{"formula": "rhombohedral InAlO3", "sg": "No. 155", "case": "neutral In-on-Al antisite, 40-atom cell, from the pure elements", "xc": "DFT (PBEsol)", "formation enthalpy [eV]": 3.82}
{"formula": "w-BN", "sg": "P63mc", "xc": "HSE03", "theoretical E_g [eV]": 6.26, "experiment": "BN (h-BN, P63/mmc): band gap 6.1 eV"}
{"formula": "monoclinic CoAl", "sg": "No. 12", "case": "(001) facet, 11.6 Å film", "xc": "DFT (r2SCAN)", "average DOS within approximately ±0.2 eV of the Fermi level [states/eV per atom]": 0.522, "spin polarization near the Fermi level [%]": -19.40, "largest local magnetic moment (spin contribution) [μ_B]": 1.452}
{"formula": "alpha-PbO2-type SnO2", "sg": "No. 60", "case": "(001) facet, 5.3 Å film", "xc": "LAK", "remark": "doubtful: it includes the strain energy of another functional's geometry", "specific surface energy [J/m²]": 1.65}
{"formula": "orthorhombic WGeSi", "sg": "No. 63", "case": "(001) facet, 6.9 Å film", "xc": "DFT (PBEsol)", "work function Φ [eV]": 4.44}
{"formula": "orthorhombic ordered CuCl0.5Br0.5", "sg": "No. 26", "case": "(010) facet, 13.2 Å film", "xc": "DFT (PBEsol)", "VBM depth below vacuum [eV]": 5.21}
{"formula": "orthorhombic SnGe2C3", "sg": "No. 44", "case": "(010) facet, 5.0 Å film, hydrogen-capped", "xc": "DFT (r2SCAN)", "EA [eV]": 1.65}
{"formula": "cubic ordered In0.25Ga0.75Sb", "sg": "No. 215", "xc": "PET-OMAD-S (machine-learned potential)", "shear modulus (VRH average) [GPa]": 25.14, "Young's modulus (Voigt–Reuss–Hill average) [GPa]": 64.15, "largest normal-mode wavenumber at the simulation cell's Brillouin-zone center [cm-1]": 206.7, "E_mix (ref. InSb and GaSb, both F-43m) [meV atom⁻¹]": 11.88, "polycrystalline Poisson's ratio ν (Hill average)": 0.276, "Vickers hardness (empirical model) [GPa]": 3.796}
{"formula": "Na2S", "case": "thin (111)-oriented layer, about 11 Å thick, with Li for the outermost Na", "xc": "HSE06@PBE", "EA [eV]": 2.18}
{"formula": "orthorhombic TiGeSi", "sg": "No. 43", "case": "(010) facet, 4.3 Å film", "xc": "DFT (PBE)", "average DOS within approximately ±0.2 eV of the Fermi level [states/eV per atom]": 0.754}
{"formula": "triclinic Sn2Ge5Si5", "sg": "No. 1", "case": "neutral Sn-on-Si antisite (site 1 of 5), 36-atom cell", "xc": "PBE0", "theoretical largest spacing between adjacent energy levels near the Fermi level [eV]": 1.306, "theoretical E_LUMO − E_HOMO [eV]": 1.306}
{"formula": "VNbO4", "sg": "Pmn21", "xc": "AM05+U", "magnetic moment [μ_B/atom]": 0.31}
{"formula": "face-centered cubic Al", "xc": "DFT (PBEsol)", "a [angstrom]": 4.013, "density [g/cm3]": 2.774, "average nearest-neighbor distance ⟨d_NN⟩ [angstrom]": 2.837, "shortest interatomic distance d_min [angstrom]": 2.837, "experiment": "a = 4.05 Å (pure aluminum), density 2.71 g/cm³ (fcc, 293 K)"}
{"formula": "tetragonal MgTaNbO6", "sg": "No. 113", "case": "(001) facet, 9.2 Å film", "xc": "hybrid DFT (HSE06)", "VBM depth below vacuum [eV]": 8.77}
{"formula": "Co", "case": "thin (0001)-oriented layer, about 8 Å thick, with Ni for the outermost Co", "xc": "DFT (PBEsol)", "work function Φ [eV]": 5.07}
{"formula": "trigonal GeSiCSn", "sg": "No. 156", "case": "(11-20) facet, 3.7 Å film", "xc": "PET-OMat-S (machine-learned potential)", "specific surface energy [J/m²]": 0.72}
{"formula": "rutile NiF2", "xc": "r²SCAN+rVV10", "largest local magnetic moment (spin contribution) [μ_B]": 1.700, "experiment": "ordered moment 2 μB (tetragonal, for Ni, 23 K)"}
{"formula": "tetragonal ordered CdSe0.4Te0.6", "sg": "No. 119", "case": "(100) facet, 9.0 Å film", "xc": "PBEsol+D3", "VBM depth below vacuum [eV]": 5.41}
{"formula": "monoclinic PtPdSe2S2", "sg": "No. 14", "case": "(001) facet, 11.2 Å film", "xc": "DFT (PBEsol)", "EA [eV]": 4.87}
{"formula": "cubic SmScIr4", "sg": "No. 216", "xc": "DFT (r2SCAN)", "magnetic moment [μ_B/atom]": 0.84}
{"formula": "Sb2SSeTe", "sg": "R3m", "case": "sheet, 2 layers", "xc": "MACE-MPA-0+D3(BJ) (machine-learned potential)", "energy of cleavage [J/m²]": 0.49}
{"formula": "tetragonal Ru2Al3", "sg": "No. 139", "xc": "MACE-MPA-0 (machine-learned potential)", "volume per atom [Å^3/atom]": 13.8}
{"formula": "rhombohedral GeSe", "sg": "No. 160", "xc": "rev-vdW-DF2", "single-crystal elastic constant C44 [GPa]": 31.80, "polycrystalline Poisson's ratio ν (Hill average)": 0.231, "aggregate compressional wave velocity V_P [km s⁻¹]": 3.749, "v_t (polycrystal) [km s⁻¹]": 2.217, "Debye temperature from elastic constants [K]": 253.7}
{"formula": "Cd4TeSSe2", "sg": "Pm", "xc": "PET-OMat-S (machine-learned potential)", "volume per atom [Å^3/atom]": 30.5}
{"formula": "orthorhombic ordered W0.5Mo0.5S2", "sg": "No. 59", "case": "freestanding sheet, 3 layers", "xc": "DFT (PBE)", "VBM depth below vacuum [eV]": 5.22}
{"formula": "orthorhombic Mo3ReS8", "sg": "No. 44", "xc": "optB88-vdW", "average DOS within approximately ±0.4 eV of the Fermi level [states/eV per atom]": 0.240}
{"formula": "orthorhombic Ti2WMoSi4", "sg": "No. 25", "case": "Pb replacing Ti (next to 6 Si, 2 Ti and 4 W), 1 in 8", "xc": "MACE-MPA-0 (machine-learned potential)", "energy of substitution [eV]": 2.82}
{"formula": "orthorhombic LaTaO4", "case": "(010) facet, 15.0 Å film", "xc": "MACE-MPA-0 (machine-learned potential)", "specific surface energy [J/m²]": 0.70}
{"formula": "A15 Zr3Sn", "sg": "No. 223", "case": "neutral missing Sn atom, 32-atom cell, Sn-rich", "xc": "PET-OMat-S (machine-learned potential)", "formation enthalpy [eV]": 3.90}
{"formula": "FeAs2", "sg": "Pnnm", "case": "(100) surface, 15.8 Å film", "xc": "DFT (PBE)", "remark": "doubtful: it includes the strain energy of another functional's geometry", "specific surface energy [J/m²]": 2.03}
{"formula": "monoclinic NbW2S6", "sg": "No. 8", "xc": "r²SCAN+D3(BJ)", "a [angstrom]": 16.82, "unit-cell edge length b [angstrom]": 3.231, "length of lattice vector c [angstrom]": 6.338, "density [g/cm3]": 6.592, "average nearest-neighbor distance ⟨d_NN⟩ [angstrom]": 2.409, "∠(a, c) of the conventional cell [deg]": 107.2}
{"formula": "diamond-cubic Ge", "sg": "No. 227", "case": "(111) facet, 10.0 Å film, hydrogen-capped", "xc": "HSE03", "VBM depth below vacuum [eV]": 4.76}